Computed values

| crystal | space group | method | R(450 nm) [%] | R(550 nm) [%] | R(633 nm) [%] | R(650 nm) [%] |
|---|---|---|---|---|---|---|
| Pt4Cu3Ga2 | C2/m | DFT (r2SCAN) | 49 | 60 | 65 | 65 |
| AlIr2Zr2 | Immm, #71 | DFT (r2SCAN) | 42 | 40 | 47 | 50 |
| Cu2La4N | I4/mmm, #139 | DFT (r2SCAN) | 47 | 54 | 50 | 50 |
| C3NbZr2 | Pnma, #62 | DFT (r2SCAN) | 41 | 39 | 35 | 34 |
| Zr2WIn | P4/mmm | DFT (r2SCAN) | 52 | 50 | 50 | 50 |
| Ca3Ru4Sn4 | I-43m, #217 | DFT (r2SCAN) | 45 | 38 | 49 | 50 |
| RuTi4Zn3 | P4/mmm, #123 | DFT (r2SCAN) | 48 | 53 | 56 | 57 |
| Zr7Zn | P4/mmm | DFT (r2SCAN) | 55 | 60 | 64 | 65 |